Simulation summary

## Si0.5Ge0.5(100)-(2×1):H (one H per dimer atom), etch step (*Si)2(*SiH)Ge(OH) + H2O(g) → (*Si)(*SiH)Ge(OH)2 + *SiH (H2O breaking the Ge-Si back bond), at the Ge that starts bonded to O at 1.81, Si at 2.40, Si at 2.42 and Si at 2.46 Å, whose 2.42 Å bond breaks, 1.22 nm² cell
transition-state theory on HSE06-D3(BJ)//r2SCAN+rVV10 results
remark: r2SCAN+rVV10 missed its lab check on barriers; one random arrangement of the alloy
log10 of the elementary-step rate per free surface site in s⁻¹ from the gas at p = 1 Torr and T = 25 °C: -20.8
log10 of the elementary-step rate per free surface site in s⁻¹ from the gas at p = 1 Torr and T = 250 °C: -11.1
log10 of the elementary-step rate per free surface site in s⁻¹ from the gas at p = 1 Torr and T = 600 °C: -5.9
log₁₀ of the surface reaction rate constant k (s⁻¹) from the adsorbed state at 25 °C: -17.9
log₁₀ of the surface reaction rate constant k (s⁻¹) from the adsorbed state at 250 °C: -5.5
log₁₀ of the surface reaction rate constant k (s⁻¹) from the adsorbed state at 600 °C: 1.1

## Si(111) whose top-layer Si atoms each carry one H, etch step H2O2(g) → H2O (near the surface, with no covalent bond to it) + O (on its neighbour Si and the site's own Si), with the surface's Si-Si (the named bond) parted (the first reaction of H2O2 near the Si-Si back bond of (*Si)2SiF2; once the site has reacted with 1 HF), 1.15 nm² cell
transition-state theory on HSE06-D3(BJ)//r2SCAN+rVV10 with a CCSD(T) cluster correction results
remark: r2SCAN+rVV10 missed its lab check on barriers; another bond may react more easily
log10 of the gas-surface reaction rate per open site in s⁻¹ at 1 Torr and 25 °C, gas phase as the initial state: -6.4
log10 of the gas-surface reaction rate per open site in s⁻¹ at 1 Torr and 250 °C, gas phase as the initial state: -3.0
log10 of the gas-surface reaction rate per open site in s⁻¹ at 1 Torr and 600 °C, gas phase as the initial state: -1.0
log10 k (k in s⁻¹) at 25 °C, starting from the adsorbed state: -0.3
log10 k (k in s⁻¹) at 250 °C, starting from the adsorbed state: 4.7
log10 k (k in s⁻¹) at 600 °C, starting from the adsorbed state: 7.5

## α-cristobalite SiO2(101) terminated by 4.9 non-geminal single silanol groups per nm², reaction O-Ru(C5H5)* + N2H4 → O-Ru(NHNH2)* + CpH (co-reactant's ligand exchange; following O-H* + RuCp2 → O-Ru(C5H5)* + CpH; the grafted Ru is bonded to one O and one OH of the surface), 1.63 nm² cell
transition-state theory on RPBE//r2SCAN+rVV10 results
remark: r2SCAN+rVV10 missed its lab check on barriers; a spin crossing wasn't calculated; the products lie above the transition state
common logarithm of the barrier-crossing frequency per free site, in s⁻¹, from the gas at 1 Torr and 300 °C: -0.1
common logarithm of the barrier-crossing frequency per free site, in s⁻¹, from the gas at 1 Torr and 400 °C: 0.1
log10 k (s⁻¹) for barrier crossing from the adsorbed state, 100 °C: -0.3
log10 k (s⁻¹) for barrier crossing from the adsorbed state, 200 °C: 2.6
log10 k (s⁻¹) for barrier crossing from the adsorbed state, 300 °C: 4.5
log10 k (s⁻¹) for barrier crossing from the adsorbed state, 400 °C: 5.9

## chlorine-covered germanium (110) surface, reaction GeH4(g) + Cl* → H* + GeH3Cl(g) (exchange with a surface group; the two bonds swap partners) at a surface Ge atom, 1.36 nm² cell
transition-state theory on HSE06-D3(BJ)//r2SCAN+rVV10 results
remark: not checked against measurements; includes the strain of a crowded layer
common logarithm of the barrier-crossing frequency per free site, in s⁻¹, from the gas at 1 Torr and 300 °C: -12.8
common logarithm of the barrier-crossing frequency per free site, in s⁻¹, from the gas at 1 Torr and 400 °C: -10.5
common logarithm of the barrier-crossing frequency per free site, in s⁻¹, from the gas at 1 Torr and 500 °C: -8.7
log10 k (s⁻¹) for barrier crossing from the adsorbed state, 300 °C: -5.7